DFT results

- the aqueous oxidation of the Si-Ge bond of SiF3-Ge(SiH3)3 (a cluster model of SiGe) by peracetic acid, 3 further explicit waters, etchant at 1 mol/L, multistep oxidation: ωB97M-V/C-PCM//B3LYP-D4 (remark: this method missed its lab check) Gibbs free energy change from the separated reactants to the product complex at 25 °C -415.4 kJ/mol
- rupture of the Si–N linkage of Si(NHSiH<sub>3</sub>)<sub>2</sub>(NH<sub>2</sub>)-NHSiH<sub>3</sub>, a molecular model of silicon nitride, by HF together with H<sub>3</sub>PO<sub>4</sub> in aqueous medium, 3 extra explicit H2O, [preassociated etchant] = 1 M, associative mechanism: PBE0-D3(BJ)/SMD//B3LYP-D4 (remark: this method missed its lab check) Gibbs free energy change from the separated reactants to the product complex at 25 °C -86.3 kJ/mol
- aqueous cleavage of the Si-H bond of SiH(NH2)2-H (a cluster model of hydrogen-rich nitride or polysilazane) by HF, explicit solvation by 3 further H2O, 1 mol dm⁻³ etchant, by an associative mechanism: r2SCAN-D4/SMD//B3LYP-D4 (remark: this method missed its lab check) Gibbs free energy change from the separated reactants to the product complex at 25 °C -163.0 kJ/mol
- the aqueous cleavage of the Y-O bond of Y(OH)2(H2O)-OY(OH)2(H2O) (a cluster model of Y2O3) by HF2⁻, 3 further explicit waters, etchant at 1 mol/L, a path on which the metal first binds the new group: ωB97M-V/SMD//B3LYP-D4 (remark: this method missed its lab check; includes the metal's uptake of water; the metal may hold too few waters; forms with a further bridge, which can be much lower, were left out) Gibbs free energy change from the separated reactants to the product complex at 25 °C -112.2 kJ/mol
- aqueous-phase Si–C bond cleavage by H2O in SiF<sub>3</sub>-CH<sub>2</sub>SiH<sub>3</sub> (SiC or SiCO cluster model), neat H₂O, associative path, 3 added explicit H₂O: ωB97M-V/SMD//B3LYP-D4 (remark: this method missed its lab check) Gibbs free energy change from the separated reactants to the product complex at 25 °C -57.0 kJ/mol
- the aqueous cleavage of the Al-O bond of AlF2(H2O)-OAl(OH)2(H2O) (a cluster model of Al2O3) by HF2⁻, 3 further explicit waters, etchant at 1 mol/L, a path on which the metal first binds the new group: PBE0-D3(BJ)/SMD//B3LYP-D4 (remark: this method missed its lab check; includes the metal's uptake of water; the metal may hold too few waters; forms with a further bridge, which can be much lower, were left out) Gibbs free energy change from the separated reactants to the product complex at 25 °C -43.5 kJ/mol
- NH<sub>3</sub>-promoted Si–N hydrolysis of the silicon nitride model cluster Si(NHSiH<sub>3</sub>)(NH<sub>2</sub>)<sub>2</sub>-NHSiH<sub>3</sub> in water, explicit solvation by 3 further H2O, 1 mol dm⁻³ etchant, by an associative mechanism: ωB97M-V/SMD//B3LYP-D4 (remark: this method missed its lab check) Gibbs free energy change from the separated reactants to the product complex at 25 °C -24.5 kJ/mol
- Ge-Ge bond of the germanium cluster model GeH(OH)<sub>2</sub>-GeH<sub>3</sub> undergoing oxidation by H<sub>2</sub>O<sub>2</sub> plus HF in aqueous solution, multi-step oxidation pathway, 3 extra explicit waters, 1 mol L⁻¹ pre-associated etchant: ωB97M-V/SMD//B3LYP-D4 (remark: this method missed its lab check) Gibbs free energy change from the separated reactants to the product complex at 25 °C -363.4 kJ/mol